## InGa$_{2}$Si [Pmmm, no. 47]
r²SCAN results
formation energy from the elements: 0.24 eV/atom

## Cd$_{2}$Zn$_{3}$S$_{3}$Te$_{2}$ [Cm, no. 8]
PET-OMat-S (machine-learned potential) results
formation energy from the elements: -0.59 eV/atom